DFT results

## Bi2InSbTe4Se2 in Cm
PBE+D3(BJ) results
cell volume per atom: 31 Å3/atom

## MgZn2Te3 in P3m1
SevenNet-0 (machine-learned potential) results
cell volume per atom: 31 Å3/atom